Relaxed structures from a DFT study of these cases:
- an O vacancy with added H near the interface of amorphous HfO2 on amorphous SiO2
- an O vacancy near the interface of amorphous HfO2 on amorphous SiO2

They can include metastable forms and reference structures, such as a clean host or a free molecule. Learned potentials proposed many of the starting structures, and made any amorphous part.

A periodic cell (HHf40O149Si35, charge +2, net moment 1 μB), relaxed in r2SCAN:
225
Lattice="11 0 0 0 11 0 0 0 24.3671" pbc="T T T"
O 7.032 3.674 0.092
Hf 8.02 7.346 0.125
Si 7.998 2.361 0.175
Hf 3.287 10.738 0.239
O 0.796 8.675 0.543
O 1.186 3.267 0.637
O 7.04 1.236 0.924
Hf 4.322 7.581 0.897
O 9.303 2.785 1.098
Hf 10.562 4.616 1.126
O 6.229 8.015 1.213
O 1.59 0.242 1.308
Hf 10.791 10.303 1.316
O 9.051 8.7 1.386
Hf 7.255 10.078 1.435
O 8.709 5.823 1.506
O 3.957 0.868 1.907
O 3.416 9.258 1.891
O 9.028 0.11 2.015
Hf 2.206 2.066 2.107
O 0.631 5.822 2.325
O 4.134 3.366 2.524
O 3.429 6.688 2.494
Hf 5.637 1.952 2.681
O 5.851 10.786 2.917
O 0.178 1.468 3.001
O 7.37 2.983 2.997
O 0.201 9.088 2.999
Hf 9.226 1.856 3.108
Hf 7.886 4.947 3.204
O 7.519 9.063 3.249
O 9.802 4.085 3.256
Hf 1.653 7.622 3.254
Hf 9.337 8.242 3.395
Hf 3.733 10.433 3.507
O 1.58 3.446 3.594
Hf 3.993 5.065 3.668
O 5.967 5.471 3.65
O 2.511 0.937 3.949
Hf 0.338 4.985 4.318
O 8.346 6.628 4.336
O 8.142 0.548 4.394
O 10.91 7.086 4.427
O 2.778 8.742 4.495
O 5.312 1.721 4.611
O 2.175 5.954 4.635
Hf 6.72 10.039 4.758
Hf 1.086 1.847 5.029
O 9.973 2.238 5.231
O 4.744 10.171 5.207
O 9.229 9.076 5.307
O 3.877 3.916 5.359
O 7.63 4.391 5.473
O 6.201 8.174 5.498
O 4.487 6.329 5.579
Hf 6.557 6.202 5.709
O 0.295 0.064 5.766
O 1.272 3.832 5.859
O 10.168 5.233 6.035
Hf 9.228 0.251 6.071
Hf 4.166 8.402 6.142
Hf 9.852 7.266 6.229
Hf 4.473 2.217 6.344
O 2.471 1.646 6.624
Hf 9.035 3.543 6.602
Hf 2.831 5.238 6.61
H 7.416 10.495 6.572
O 8.236 1.707 7.104
O 8.069 6.775 7.058
O 0.483 8.021 7.126
O 2.78 9.772 7.369
Hf 0.809 10.041 7.398
O 5.036 0.561 7.492
O 3.229 7.059 7.5
O 5.894 2.979 7.634
O 0.052 3.12 7.838
O 9.718 10.332 7.817
O 5.123 8.805 7.907
O 3.423 3.742 7.957
O 1.283 5.537 7.981
O 5.846 5.81 8.074
Hf 6.718 1.188 8.43
Hf 1.875 2.272 8.514
O 8.8 4.222 8.509
O 0.819 0.558 8.746
Hf 1.716 7.415 8.822
Hf 4.076 10.353 8.941
Hf 7.814 6.081 8.965
Hf 10.846 4.665 9.196
O 9.828 6.519 9.2
Hf 5.094 4.1 9.268
Hf 4.932 7.404 9.338
O 3.398 1.304 9.452
O 0.468 8.974 9.516
O 6.149 10.524 9.618
O 8.481 1.301 9.693
O 3.216 8.529 9.667
O 6.977 7.67 9.771
Hf 10.027 10.928 9.79
O 3.808 5.826 9.929
O 6.008 2.289 10.07
O 1.377 3.528 10.217
O 6.866 4.726 10.234
O 1.078 6.269 10.47
Hf 8.01 3.068 10.675
O 9.085 9.323 10.655
O 9.887 3.789 10.9
Hf 10.419 7.723 10.863
O 3.981 3.663 11.016
Hf 7.075 9.386 11.041
O 10.817 0.919 11.236
O 3.915 10.605 11.235
O 5.15 8.354 11.266
Hf 4.172 1.683 11.417
Hf 2.603 5.097 11.489
O 8.969 6.679 11.824
Hf 0.29 2.655 11.921
O 7.412 10.961 12.146
Si 4.201 9.323 12.188
O 2.364 1.905 12.33
O 7.853 2.517 12.506
O 0.378 7.906 12.531
O 5.446 1.578 12.877
O 1.091 4.384 12.96
O 3.52 5.951 12.99
O 7.286 8.232 12.968
O 2.947 8.721 12.994
Si 7.019 1.226 13.067
Si 8.413 7.057 13.281
O 5.265 9.762 13.366
O 0.347 1.977 13.8
Si 1.863 1.456 13.859
O 1.986 10.884 13.97
O 7.733 5.847 14.091
Si 0.087 7.632 14.095
O 9.7 4.198 14.23
Si 6.193 8.693 14.154
O 9.48 7.79 14.257
Si 0.292 4.599 14.431
Si 4.353 6.064 14.374
O 5.39 7.333 14.408
Si 2.323 9.379 14.36
O 7.42 0.933 14.596
O 5.089 4.628 14.578
O 0.492 6.181 14.63
O 2.841 2.192 14.881
O 0.976 8.694 14.906
Si 8.433 4.775 15.106
O 7.078 9.403 15.3
O 3.419 9.329 15.537
O 7.253 3.821 15.706
O 3.489 6.31 15.735
O 0.746 3.922 15.818
Si 7.695 10.871 15.766
Si 5.635 3.922 15.946
O 9.254 10.94 16.225
O 4.987 2.461 16.253
Si 3.434 2.02 16.381
O 9.145 5.49 16.364
O 0.344 1.469 16.845
O 3.111 0.532 16.891
Si 3.385 9.96 17.03
O 6.897 0.282 17.097
Si 0.935 2.981 17.121
O 5.097 4.837 17.191
Si 4.21 6.209 17.198
Si 10.044 0.685 17.444
O 2.54 2.955 17.36
O 5.307 7.368 17.467
O 4.806 9.858 17.696
Si 8.947 5.746 17.944
O 2.393 9.089 17.958
O 9.184 1.834 18.231
O 7.62 6.564 18.184
Si 6.195 10.381 18.219
O 3.086 6.476 18.333
O 0.196 3.502 18.472
O 10.206 6.587 18.484
Si 6.446 7.524 18.608
O 7.02 9.04 18.599
O 10.396 10.596 18.597
O 8.741 4.363 18.74
Si 2.605 7.881 19.029
Si 9.717 3.132 19.053
O 5.969 0.281 19.52
O 1.22 7.621 19.755
Si 10.676 7.248 19.871
O 5.914 7.09 20.083
Si 9.9 10.219 20.097
O 3.657 8.362 20.184
O 9.873 8.612 20.238
O 8.431 10.796 20.432
Si 7.023 0.532 20.696
O 9.685 2.899 20.674
O 7.205 2.119 20.822
O 10.465 6.167 21.076
Si 4.722 7.536 21.084
O 10.92 10.904 21.169
Si 8.374 2.875 21.629
O 3.932 6.27 21.72
O 7.817 4.338 22.031
O 6.345 10.981 22.05
O 5.394 8.489 22.246
Si 0.412 0.328 22.633
Si 10.655 6.565 22.633
O 1.029 7.489 22.604
O 0.966 1.869 22.656
O 5.188 4.201 22.685
O 2.575 4.104 22.823
Si 3.867 5.128 22.882
O 8.574 2.063 23.046
Si 6.114 9.728 22.999
O 1.721 10.281 22.977
O 9.415 7.426 23.149
Si 6.676 4.611 23.156
Si 1.591 8.657 23.525
Si 1.949 2.804 23.561
O 6.746 6.142 23.591
O 10.77 5.32 23.689
O 7.489 9.33 23.784
O 10.415 10.994 23.837
O 3.184 8.607 23.854
O 3.063 1.793 24.182
O 3.92 5.902 24.299
O 5.249 10.265 24.294

A periodic cell (HHf40O149Si35, charge +3), relaxed in r2SCAN:
225
Lattice="11 0 0 0 11 0 0 0 24.3671" pbc="T T T"
Hf 8.005 7.433 0.052
Si 8.079 2.388 0.193
O 7.207 3.769 0.152
Hf 3.347 10.687 0.244
O 1.365 3.244 0.509
O 0.996 8.71 0.802
O 7.055 1.295 0.892
Hf 4.367 7.527 0.855
O 9.403 2.733 1.137
O 6.237 8.094 1.118
Hf 10.828 4.407 1.164
O 9.104 8.827 1.208
Hf 7.271 10.124 1.321
O 1.706 0.329 1.378
Hf 10.845 10.455 1.539
O 8.64 6.248 1.816
O 4.121 0.858 1.869
O 3.569 9.282 1.864
O 8.94 0.152 2.039
Hf 2.482 2.158 1.992
O 0.663 5.854 2.26
O 4.202 3.379 2.527
O 3.458 6.694 2.463
Hf 5.707 1.926 2.731
O 5.956 10.736 2.908
O 7.384 3.008 3.018
Hf 9.295 7.902 3.022
O 0.045 9.039 3.045
Hf 9.183 1.836 3.145
Hf 1.607 7.637 3.149
O 7.577 8.912 3.098
O 0.004 1.06 3.174
O 1.346 3.344 3.232
O 9.798 4.1 3.226
Hf 7.897 4.965 3.314
Hf 3.788 10.438 3.49
Hf 4.036 5.123 3.687
O 5.993 5.486 3.71
O 2.634 1.059 3.892
Hf 0.385 4.945 4.294
O 10.856 7.038 4.348
O 2.757 8.766 4.412
O 8.033 0.531 4.484
O 2.171 5.95 4.543
O 8.326 6.628 4.479
Hf 6.841 9.822 4.619
O 5.351 1.718 4.654
Hf 1.129 1.869 4.926
O 4.85 10.07 5.126
O 9.96 2.192 5.264
O 3.865 3.875 5.314
O 8.942 9.168 5.404
O 7.668 4.332 5.516
O 6.202 8.07 5.525
O 4.447 6.277 5.569
O 1.261 3.797 5.722
O 0.41 0.019 5.761
Hf 6.52 6.118 5.831
Hf 9.424 0.13 5.917
O 10.157 5.237 6.033
H 7.401 1.696 6.086
Hf 9.74 7.292 6.099
Hf 4.131 8.355 6.089
Hf 4.413 2.192 6.35
Hf 2.714 5.144 6.55
O 2.426 1.631 6.623
Hf 9.191 3.595 6.633
O 7.956 1.537 6.876
O 8.073 6.747 7.108
O 0.367 8.017 7.075
O 2.77 9.771 7.299
O 5.052 0.49 7.442
O 3.077 7.031 7.38
Hf 0.826 9.996 7.45
O 5.812 2.95 7.675
O 9.654 10.474 7.755
O 3.364 3.722 7.939
O 5.064 8.751 7.875
O 10.927 3.033 7.97
O 1.213 5.458 7.998
O 5.821 5.801 8.05
Hf 1.809 2.259 8.505
O 8.733 4.198 8.517
Hf 6.582 1.196 8.56
O 0.818 0.506 8.798
Hf 1.645 7.339 8.769
Hf 4.016 10.316 8.913
Hf 7.803 6.08 9.002
Hf 5.017 4.104 9.281
Hf 10.805 4.624 9.264
O 9.792 6.472 9.29
Hf 4.893 7.387 9.339
O 3.392 1.289 9.414
O 0.415 8.953 9.45
O 8.427 1.363 9.569
O 3.154 8.487 9.602
O 6.064 10.499 9.634
O 6.934 7.674 9.767
Hf 9.961 10.952 9.77
O 3.767 5.802 9.893
O 5.94 2.3 10.137
O 1.338 3.499 10.25
O 6.806 4.731 10.242
O 1.061 6.268 10.491
O 9.043 9.322 10.609
Hf 7.974 3.099 10.673
Hf 10.408 7.735 10.882
O 3.921 3.644 11.02
O 9.839 3.796 10.957
Hf 7.037 9.354 11.074
O 10.666 0.943 11.239
O 3.833 10.572 11.221
O 5.091 8.328 11.25
Hf 4.11 1.654 11.421
Hf 2.554 5.083 11.504
O 8.978 6.696 11.866
Hf 0.244 2.638 11.967
O 7.413 0 12.052
Si 4.164 9.308 12.185
O 2.303 1.867 12.331
O 7.787 2.543 12.493
O 0.363 7.97 12.545
O 5.405 1.529 12.862
Si 6.992 1.219 13.03
O 1.068 4.365 12.969
O 3.492 5.937 12.981
O 7.284 8.236 12.966
O 2.957 8.694 13.045
Si 8.424 7.079 13.323
O 5.286 9.762 13.307
O 0.314 1.922 13.821
Si 1.839 1.43 13.88
O 2.013 10.864 14
O 7.741 5.883 14.147
Si 0.088 7.665 14.111
Si 6.173 8.688 14.145
O 9.682 4.199 14.219
O 9.483 7.837 14.285
Si 0.269 4.611 14.436
Si 4.332 6.059 14.362
O 5.361 7.335 14.364
Si 2.349 9.365 14.414
O 7.461 0.887 14.528
O 5.083 4.635 14.568
O 0.473 6.193 14.604
O 2.817 2.201 14.875
O 0.998 8.684 14.95
Si 8.433 4.772 15.129
O 7.06 9.383 15.289
O 3.454 9.326 15.586
O 7.241 3.823 15.708
O 3.476 6.319 15.722
Si 7.663 10.863 15.747
O 0.728 3.912 15.803
Si 5.623 3.938 15.945
O 4.957 2.488 16.251
O 9.188 10.92 16.309
Si 3.411 2.033 16.379
O 9.184 5.438 16.392
O 3.101 0.538 16.877
O 0.297 1.462 16.866
O 6.745 0.312 16.979
Si 0.899 2.976 17.116
Si 3.362 9.97 17.078
O 5.1 4.869 17.183
Si 4.217 6.243 17.179
O 2.503 2.95 17.359
O 5.321 7.409 17.405
Si 10.013 0.674 17.502
O 4.727 9.879 17.86
Si 8.953 5.739 17.963
O 2.339 9.096 17.973
O 7.655 6.628 18.113
Si 6.165 10.438 18.188
O 9.15 1.828 18.28
O 3.102 6.507 18.322
O 0.153 3.528 18.446
O 10.223 6.534 18.545
Si 6.473 7.585 18.533
O 7.036 9.108 18.515
O 10.402 10.605 18.667
O 8.693 4.369 18.776
Si 2.596 7.89 19.04
Si 9.695 3.147 19.064
O 6.05 0.403 19.449
O 1.234 7.61 19.805
Si 10.698 7.207 19.923
O 5.955 7.154 20.015
O 3.654 8.354 20.193
Si 9.899 10.176 20.154
O 9.867 8.563 20.268
O 8.435 10.773 20.476
Si 7.056 0.579 20.669
O 9.743 2.926 20.687
O 7.271 2.155 20.852
Si 4.762 7.535 21.037
O 10.563 6.116 21.136
O 10.891 10.807 21.286
Si 8.443 2.905 21.65
O 4.053 6.218 21.67
O 6.288 0.016 21.969
O 7.899 4.373 22.058
O 5.41 8.488 22.212
O 1.065 1.777 22.62
Si 0.431 0.264 22.719
O 2.687 4.033 22.687
O 5.288 4.15 22.73
Si 10.683 6.476 22.704
Si 3.958 5.083 22.831
O 1.039 7.408 22.825
Si 6.114 9.758 22.915
O 8.651 2.091 23.067
O 9.427 7.352 23.131
O 1.72 10.203 23.076
Si 6.76 4.625 23.185
Si 2.095 2.728 23.431
O 6.744 6.159 23.612
Si 1.62 8.608 23.687
O 7.513 9.37 23.664
O 10.727 5.227 23.776
O 3.242 8.565 23.861
O 10.495 0.031 23.995
O 3.202 1.762 24.129
O 5.302 10.319 24.232
O 3.923 5.845 24.257

A periodic cell (HHf40O149Si35, charge +3), relaxed in r2SCAN:
225
Lattice="11 0 0 0 11 0 0 0 24.3671" pbc="T T T"
O 6.981 3.405 0.083
Hf 8.064 7.317 0.116
Si 8.139 2.255 0.19
Hf 3.299 10.662 0.229
O 0.934 8.53 0.532
O 1.248 3.292 0.553
Hf 4.319 7.503 0.849
O 7.453 1.006 1.036
O 9.353 2.856 1.133
Hf 10.614 4.604 1.122
O 6.215 7.99 1.23
Hf 10.82 10.158 1.208
O 1.602 0.201 1.351
O 8.988 8.873 1.371
Hf 7.059 9.935 1.415
O 8.775 5.923 1.572
O 3.483 9.242 1.825
O 4.014 0.852 1.853
Hf 2.35 2.068 1.944
O 0.655 5.772 2.347
O 3.448 6.65 2.443
O 9.801 0.301 2.461
O 4.077 3.348 2.597
Hf 5.621 1.939 2.811
O 0.389 2.074 2.929
O 0.216 8.954 2.914
O 5.777 10.775 2.936
O 7.327 3.039 2.968
Hf 9.153 1.979 3.196
Hf 7.9 5.033 3.248
Hf 1.633 7.521 3.192
O 9.753 4.135 3.336
O 7.517 9.136 3.263
O 1.217 3.239 3.379
Hf 9.339 8.299 3.425
Hf 3.637 10.405 3.494
Hf 4.061 5.125 3.721
O 5.999 5.546 3.665
O 2.508 1.016 3.911
O 8.026 0.635 4.392
Hf 0.275 5.002 4.432
O 8.357 6.693 4.385
O 2.75 8.704 4.425
O 2.178 5.882 4.548
O 10.907 7.073 4.461
O 5.338 1.729 4.691
Hf 6.637 10.076 4.78
Hf 1.174 1.884 5.164
O 9.99 2.227 5.204
O 4.652 10.184 5.186
O 3.875 3.88 5.331
O 9.276 9.131 5.288
O 7.633 4.428 5.506
O 6.146 8.191 5.476
O 4.469 6.298 5.574
O 0.313 0.105 5.784
O 1.279 3.855 5.782
Hf 6.542 6.226 5.794
Hf 9.219 0.253 6.029
O 10.122 5.265 6.118
Hf 4.101 8.392 6.135
Hf 9.821 7.287 6.259
Hf 4.47 2.254 6.432
H 7.421 10.473 6.544
Hf 2.754 5.162 6.598
O 2.471 1.649 6.696
Hf 9.024 3.526 6.666
O 8.213 1.697 7.085
O 8.037 6.865 7.099
O 0.461 8.013 7.132
O 2.763 9.787 7.336
O 3.118 7.048 7.411
Hf 0.789 10.029 7.42
O 5.043 0.561 7.488
O 5.905 2.999 7.666
O 9.698 10.377 7.798
O 3.421 3.721 7.948
O 5.08 8.781 7.887
O 10.949 3.049 7.968
O 1.264 5.479 8.025
O 5.846 5.835 8.056
Hf 6.713 1.193 8.462
O 8.729 4.238 8.529
Hf 1.808 2.277 8.593
O 0.832 0.525 8.778
Hf 1.694 7.38 8.821
Hf 4.051 10.358 8.932
Hf 7.804 6.115 8.997
Hf 10.802 4.644 9.227
O 9.816 6.524 9.198
Hf 5.076 4.121 9.291
Hf 4.917 7.417 9.357
O 3.387 1.307 9.452
O 0.453 8.966 9.492
O 3.193 8.523 9.635
O 6.119 10.523 9.614
O 8.458 1.332 9.698
O 6.953 7.697 9.785
Hf 9.997 10.958 9.788
O 3.779 5.832 9.896
O 5.991 2.303 10.084
O 1.351 3.533 10.26
O 6.824 4.766 10.258
O 1.06 6.281 10.501
O 9.067 9.346 10.642
Hf 7.969 3.1 10.695
O 9.847 3.807 10.935
Hf 10.418 7.748 10.868
O 3.957 3.669 11.01
Hf 7.059 9.402 11.059
O 10.797 0.947 11.225
O 3.88 10.603 11.233
O 5.122 8.361 11.268
Hf 4.133 1.685 11.427
Hf 2.571 5.1 11.494
O 8.966 6.7 11.819
Hf 0.242 2.666 11.973
O 7.399 0 12.121
Si 4.182 9.332 12.198
O 2.332 1.91 12.339
O 7.815 2.551 12.523
O 0.357 7.978 12.537
O 5.414 1.583 12.877
O 1.094 4.386 12.972
O 3.511 5.963 12.966
O 7.283 8.248 12.962
O 2.951 8.718 13.029
Si 6.989 1.246 13.063
Si 8.413 7.074 13.28
O 5.269 9.777 13.352
O 0.327 1.947 13.825
Si 1.854 1.459 13.875
O 2.029 10.893 13.996
O 7.734 5.857 14.08
Si 0.079 7.676 14.1
Si 6.184 8.7 14.148
O 9.705 4.207 14.197
Si 4.345 6.071 14.35
O 9.47 7.813 14.263
Si 0.288 4.633 14.432
O 5.382 7.338 14.381
Si 2.339 9.385 14.398
O 7.403 0.935 14.58
O 5.08 4.636 14.553
O 0.486 6.214 14.607
O 2.821 2.225 14.884
O 0.977 8.717 14.928
Si 8.429 4.767 15.079
O 7.064 9.403 15.297
O 3.436 9.329 15.579
O 7.244 3.817 15.672
O 3.476 6.321 15.706
O 0.739 3.95 15.812
Si 7.659 10.881 15.757
Si 5.629 3.938 15.924
O 9.209 10.96 16.238
O 4.97 2.489 16.254
O 9.152 5.453 16.347
Si 3.419 2.043 16.382
O 0.315 1.493 16.837
O 3.103 0.549 16.878
O 6.809 0.303 17.049
Si 0.917 3.002 17.112
Si 3.365 9.98 17.065
O 5.113 4.877 17.162
Si 4.217 6.243 17.159
Si 10.024 0.7 17.44
O 2.519 2.968 17.366
O 5.31 7.419 17.395
O 4.74 9.891 17.833
Si 8.932 5.737 17.917
O 2.346 9.108 17.969
O 7.628 6.604 18.114
Si 6.173 10.421 18.22
O 9.168 1.834 18.255
O 3.107 6.505 18.308
O 0.168 3.535 18.451
O 10.203 6.556 18.462
Si 6.451 7.563 18.534
O 7.022 9.081 18.56
O 10.393 10.589 18.569
O 8.702 4.371 18.744
Si 9.702 3.152 19.046
Si 2.586 7.886 19.016
O 6.035 0.351 19.512
O 1.211 7.582 19.744
Si 10.665 7.219 19.845
O 5.912 7.111 20.003
Si 9.92 10.191 20.065
O 3.624 8.355 20.194
O 9.862 8.585 20.206
O 8.477 10.798 20.459
Si 7.073 0.541 20.704
O 9.726 2.926 20.67
O 7.258 2.118 20.915
Si 4.726 7.512 21.022
O 10.439 6.146 21.063
O 10.985 10.835 21.123
O 3.98 6.214 21.649
Si 8.461 2.865 21.673
O 6.363 10.945 22.028
O 7.896 4.307 22.144
O 5.41 8.432 22.21
O 1.071 7.43 22.55
Si 0.438 0.269 22.589
O 0.993 1.808 22.617
Si 10.683 6.527 22.609
O 2.62 4.038 22.71
O 5.231 4.163 22.677
Si 3.897 5.079 22.805
Si 6.127 9.677 22.945
O 1.744 10.225 22.984
O 8.746 2.028 23.065
Si 6.704 4.486 23.235
O 9.473 7.414 23.177
Si 1.968 2.778 23.483
Si 1.663 8.575 23.474
O 10.789 5.295 23.682
O 7.468 9.233 23.746
O 6.795 5.99 23.787
O 3.26 8.565 23.782
O 10.42 10.921 23.777
O 3.058 1.766 24.176
O 3.894 5.851 24.228
O 5.293 10.248 24.273

A periodic cell (HHf40O149Si35, net moment 1 μB), relaxed in r2SCAN:
225
Lattice="11 0 0 0 11 0 0 0 24.3671" pbc="T T T"
O 7.047 3.662 0.061
Si 8.012 2.35 0.177
Hf 8.064 7.322 0.168
Hf 3.337 10.752 0.223
O 1.236 3.244 0.57
O 0.837 8.717 0.595
O 7.05 1.228 0.908
Hf 4.345 7.587 0.889
O 9.323 2.759 1.084
Hf 10.603 4.586 1.146
O 6.259 7.996 1.194
O 1.649 0.27 1.273
O 9.063 8.695 1.397
Hf 7.274 10.063 1.441
Hf 10.838 10.383 1.389
O 8.736 5.765 1.459
O 4.002 0.887 1.871
O 3.494 9.286 1.854
O 9.021 0.104 2.025
Hf 2.256 2.1 2.082
O 0.658 5.843 2.263
O 4.177 3.373 2.512
O 3.45 6.692 2.459
Hf 5.665 1.948 2.689
O 0.163 1.4 2.948
O 5.862 10.785 2.914
O 7.381 3.009 2.958
O 0.22 9.149 3.035
Hf 9.233 1.869 3.116
O 9.826 4.075 3.248
Hf 7.934 4.96 3.212
Hf 1.626 7.583 3.215
O 7.505 9.054 3.248
O 1.559 3.456 3.418
Hf 9.371 8.32 3.44
Hf 3.73 10.441 3.5
O 5.999 5.501 3.604
Hf 4.031 5.083 3.665
O 2.543 0.986 3.927
Hf 0.405 4.975 4.322
O 8.122 0.578 4.382
O 8.355 6.655 4.37
O 10.926 7.077 4.391
O 2.79 8.743 4.444
O 5.343 1.71 4.617
O 2.228 5.965 4.594
Hf 6.72 10.047 4.761
Hf 1.109 1.964 4.988
O 9.961 2.245 5.215
O 4.736 10.165 5.195
O 3.91 3.901 5.331
O 9.169 9.146 5.348
O 7.627 4.376 5.452
O 6.199 8.186 5.495
O 4.519 6.312 5.558
O 0.3 0.125 5.739
Hf 6.58 6.213 5.662
O 1.293 3.839 5.841
O 10.141 5.214 6.034
Hf 9.226 0.279 6.051
Hf 4.148 8.367 6.102
Hf 9.818 7.245 6.165
Hf 4.464 2.216 6.329
O 2.465 1.639 6.611
Hf 9.041 3.557 6.594
Hf 2.741 5.169 6.559
H 7.38 10.548 6.599
O 8.226 1.722 7.098
O 8.043 6.74 7.072
O 0.436 8.032 7.111
O 2.773 9.76 7.325
Hf 0.804 10.052 7.315
O 3.137 7.044 7.419
O 5.014 0.546 7.482
O 5.883 2.961 7.63
O 9.732 10.362 7.799
O 5.088 8.768 7.891
O 10.965 3.026 8.013
O 3.405 3.722 7.954
O 1.241 5.504 8.03
O 5.797 5.797 8.127
Hf 6.716 1.156 8.393
Hf 1.83 2.27 8.465
O 8.751 4.206 8.518
O 0.875 0.489 8.737
Hf 1.673 7.403 8.78
Hf 4.031 10.345 8.9
Hf 7.784 6.049 8.963
Hf 5.07 4.086 9.247
Hf 10.813 4.63 9.22
O 9.775 6.48 9.287
Hf 4.908 7.395 9.337
O 3.374 1.298 9.444
O 0.424 8.952 9.535
O 3.184 8.514 9.639
O 6.12 10.491 9.6
O 8.46 1.243 9.689
O 6.949 7.643 9.796
Hf 10.059 10.879 9.76
O 3.77 5.822 9.923
O 5.988 2.252 10.055
O 6.846 4.688 10.248
O 1.383 3.544 10.262
O 1.071 6.296 10.503
Hf 7.993 3.026 10.64
O 9.066 9.31 10.653
O 9.858 3.762 10.934
Hf 10.412 7.704 10.88
O 3.978 3.659 11.017
Hf 7.059 9.377 11.005
O 10.817 0.912 11.21
O 3.882 10.595 11.235
O 5.124 8.347 11.283
Hf 4.164 1.677 11.374
Hf 2.577 5.092 11.454
Hf 0.285 2.642 11.899
O 8.981 6.676 11.906
Si 4.176 9.324 12.187
O 7.362 10.928 12.161
O 2.364 1.886 12.331
O 7.824 2.492 12.486
O 0.347 7.959 12.568
O 5.411 1.568 12.875
O 1.057 4.376 12.967
O 3.487 5.937 12.993
O 7.264 8.239 12.987
O 2.925 8.717 13.007
Si 6.982 1.215 13.051
Si 8.402 7.088 13.333
O 5.216 9.766 13.39
Si 1.851 1.45 13.846
O 0.336 1.964 13.793
O 1.962 10.878 14.007
Si 0.061 7.651 14.118
O 9.663 4.186 14.245
O 7.721 5.888 14.168
Si 6.159 8.698 14.15
O 9.458 7.836 14.318
Si 0.258 4.597 14.414
Si 4.324 6.063 14.362
O 5.358 7.334 14.409
Si 2.311 9.371 14.373
O 7.396 0.937 14.59
O 5.075 4.635 14.587
O 0.436 6.181 14.628
O 2.821 2.188 14.883
O 0.981 8.674 14.95
Si 8.421 4.779 15.133
O 7.034 9.407 15.311
O 3.41 9.33 15.555
O 7.234 3.828 15.732
O 3.469 6.307 15.736
O 0.725 3.925 15.807
Si 7.657 10.877 15.758
Si 5.616 3.931 15.953
O 9.213 10.935 16.241
O 4.963 2.474 16.265
Si 3.411 2.026 16.378
O 9.162 5.454 16.399
O 0.314 1.469 16.838
O 3.103 0.54 16.905
Si 3.369 9.966 17.04
O 6.852 0.301 17.085
Si 0.906 2.983 17.104
O 5.079 4.845 17.201
Si 4.204 6.224 17.188
Si 10.018 0.685 17.446
O 2.51 2.955 17.358
O 5.315 7.375 17.436
O 4.78 9.858 17.73
Si 8.952 5.741 17.967
O 2.371 9.105 17.973
O 9.158 1.839 18.226
O 7.632 6.583 18.167
Si 6.178 10.394 18.217
O 3.092 6.501 18.333
O 0.169 3.506 18.456
O 10.214 6.572 18.512
Si 6.449 7.537 18.582
O 7.02 9.054 18.57
O 10.395 10.608 18.603
O 8.72 4.368 18.777
Si 2.607 7.898 19.041
Si 9.7 3.13 19.058
O 5.968 0.288 19.523
O 1.228 7.625 19.77
Si 10.686 7.242 19.897
O 5.915 7.102 20.051
Si 9.903 10.217 20.105
O 3.668 8.382 20.181
O 9.874 8.608 20.23
O 8.426 10.787 20.411
Si 7.028 0.531 20.698
O 9.697 2.878 20.671
O 7.22 2.117 20.812
O 10.492 6.166 21.099
Si 4.737 7.545 21.076
O 10.905 10.893 21.188
Si 8.387 2.867 21.635
O 3.946 6.27 21.682
O 7.843 4.336 22.013
O 6.362 10.972 22.046
O 5.426 8.489 22.222
O 0.994 1.857 22.608
O 5.221 4.218 22.647
O 1.039 7.494 22.645
Si 0.427 0.321 22.65
Si 10.679 6.55 22.668
O 2.611 4.095 22.764
Si 3.89 5.13 22.854
O 8.584 2.046 23.037
Si 6.159 9.711 23
O 1.728 10.271 22.965
Si 6.705 4.621 23.146
O 9.434 7.413 23.158
Si 1.994 2.785 23.509
O 6.779 6.149 23.57
Si 1.604 8.668 23.563
O 10.804 5.29 23.684
O 3.205 8.607 23.837
O 7.531 9.315 23.769
O 10.444 0.016 23.869
O 3.134 1.774 24.072
O 3.938 5.909 24.261
O 5.294 10.245 24.284
